Computed values

Formula & Space group & System & Functional & Remark & Result & expt. \\
\hline
RuNiAl & P3m1 & - & PBEsol & - & D_calc 7.996 g/cc; avg. NN distance rNN 2.514 Å; lattice parameter a 2.692 Å; c-axis lattice parameter 12.36 Å; average Ru-site bond length (12 nearest neighbors) 2.643 Å & - \\
Cd3Al2O6 & R3m & - & r2SCAN & - & D_calc 5.921 g/cc; avg. NN distance rNN 2.017 Å; lattice parameter a 3.219 Å; c-axis lattice parameter 45.66 Å; average Cd-site bond length (4 nearest neighbors) 2.146 Å & - \\
ZrCo2Al & Pm-3m & - & PBEsol & - & D_calc 7.236 g/cc; avg. NN distance rNN 2.554 Å; lattice parameter a 6.006 Å & - \\
Ag3Ga2InSeS5 & P1 & - & r2SCAN & - & D_calc 4.913 g/cc; avg. NN distance rNN 2.379 Å; lattice parameter a 5.832 Å; b-axis length 5.833 Å; c-axis lattice parameter 16.73 Å; average In-site bond length (4 nearest neighbors) 2.506 Å & - \\
Y4Li2InGa & R-3m & - & r2SCAN & - & D_calc 4.660 g/cc; avg. NN distance rNN 3.112 Å; lattice parameter a 5.188 Å; c-axis lattice parameter 25.41 Å; average Li-site bond length (14 nearest neighbors) 3.391 Å & - \\
TiPdPt6 & C2/m & - & r2SCAN & - & D_calc 18.11 g/cc; avg. NN distance rNN 2.737 Å; lattice parameter a 8.842 Å; b-axis length 3.900 Å; c-axis lattice parameter 7.878 Å; conventional unit cell angle β 116.6 ° & - \\
W2Rh2CoAl5 & P1 & Cm ordering & r2SCAN & - & D_calc 9.209 g/cc; avg. NN distance rNN 2.513 Å & - \\
CuMn2GeO6 & R3 & - & r2SCAN & - & D_calc 5.739 g/cc; avg. NN distance rNN 1.905 Å; lattice parameter a 4.958 Å; c-axis lattice parameter 13.95 Å; average Cu-site bond length (6 nearest neighbors) 2.147 Å & - \\
Mg7Se5Te2 & R3m & - & r2SCAN & - & D_calc 3.454 g/cc; avg. NN distance rNN 2.597 Å; lattice parameter a 4.299 Å; c-axis lattice parameter 73.91 Å; average Mg-site bond length (4 nearest neighbors) 2.638 Å & - \\
AgCdSbSe2 & P21/m & - & PBEsol & doubtful & D_calc 7.011 g/cc; lattice parameter a 5.927 Å & - \\
Sr2LuFeO6 & Fm-3m & -2% biaxial strain in the (001) plane & r2SCAN & not the ground state & D_calc 6.764 g/cc; avg. NN distance rNN 2.045 Å; shortest center-to-vertex distance in the Lu coordination polyhedron 2.097 Å; largest Lu–ligand distance in the first coordination shell 2.152 Å; perpendicular strain ε⊥ along the (001) normal 1.159 % & - \\
iron tetrafluoride & I-42m & - & r2SCAN+D3(BJ) & - & D_calc 3.411 g/cc; avg. NN distance rNN 1.720 Å; c-axis lattice parameter 5.557 Å; mean first-shell distance at the F site 1.720 Å & - \\
TlAlW2O8 & P-3m1 & - & HSE06 & - & D_calc 5.819 g/cc; avg. NN distance rNN 1.891 Å; lattice parameter a 5.585 Å; c-axis lattice parameter 7.680 Å; average Tl-site bond length (20 nearest neighbors) 3.467 Å & - \\
Co7Pt & Fm-3m & biaxial ε∥ = +2%, (001) plane & PBEsol & - & D_calc 11.09 g/cc; avg. NN distance rNN 2.507 Å; shortest center-to-vertex distance in the Pt coordination polyhedron 2.507 Å; largest Pt–ligand distance in the first coordination shell 2.561 Å; perpendicular strain ε⊥ along the (001) normal -2.362 % & - \\
Ti4CrN4 & I4/m & - & r2SCAN & - & D_calc 5.401 g/cc; avg. NN distance rNN 2.016 Å; lattice parameter a 6.591 Å; c-axis lattice parameter 4.239 Å; average Cr-site bond length (4 nearest neighbors) 2.067 Å & - \\
TaMo6Cr & C2/m & C2/m ordering & r2SCAN & - & D_calc 10.89 g/cc; avg. NN distance rNN 2.670 Å; lattice parameter a 10.85 Å; b-axis length 8.873 Å; c-axis lattice parameter 7.683 Å; conventional unit cell angle β 90.08 ° & - \\
CoAu4Cu5 & P3m1 & - & r2SCAN & - & D_calc 13.48 g/cc; avg. NN distance rNN 2.613 Å; lattice parameter a 2.751 Å; c-axis lattice parameter 21.88 Å; average Au-site bond length (12 nearest neighbors) 2.826 Å & - \\
Y2ScGaN4 & C2 & - & HSE06 & - & D_calc 5.704 g/cc; avg. NN distance rNN 2.211 Å; lattice parameter a 6.627 Å; b-axis length 13.12 Å; c-axis lattice parameter 5.715 Å; conventional unit cell angle β 125.2 ° & - \\
Li3Hg2In3Se8 & P-4 & - & r2SCAN & - & D_calc 5.357 g/cc; avg. NN distance rNN 2.577 Å; lattice parameter a 6.047 Å; c-axis lattice parameter 11.85 Å; average Li-site bond length (4 nearest neighbors) 2.555 Å & - \\
C2F6Br5SeTa & Cmc21 & - & r2SCAN+D3(BJ) & - & D_calc 3.748 g/cc; avg. NN distance rNN 1.822 Å; lattice parameter a 8.505 Å; b-axis length 14.14 Å; c-axis lattice parameter 11.76 Å; mean first-shell distance at the F site 1.326 Å & - \\
Nb2MoO6 & P-31m & P-31m order with 33% unlike pairs & r2SCAN & - & D_calc 6.147 g/cc; avg. NN distance rNN 1.995 Å; lattice parameter a 4.966 Å; c-axis lattice parameter 9.556 Å & - \\
Mg3VNi4 & R-3m & - & r2SCAN & - & D_calc 5.661 g/cc; avg. NN distance rNN 2.471 Å; lattice parameter a 4.210 Å; c-axis lattice parameter 20.56 Å; average Ni-site bond length (14 nearest neighbors) 2.751 Å & - \\
Mg5Ir6Al & Immm & - & r2SCAN & - & D_calc 12.44 g/cc; avg. NN distance rNN 2.624 Å; lattice parameter a 4.334 Å; b-axis length 6.173 Å; c-axis lattice parameter 12.99 Å; mean first-shell distance at the Ir site 2.792 Å & - \\
TiZrO4 & C2/m & - & r2SCAN & - & D_calc 4.206 g/cc; avg. NN distance rNN 1.914 Å; lattice parameter a 12.70 Å; b-axis length 3.864 Å; c-axis lattice parameter 6.816 Å; conventional unit cell angle β 106.5 ° & TiZrO4 (orthorhombic, Pbcn): density 5.15 g/cm³ (theoretical density from unit cell) \\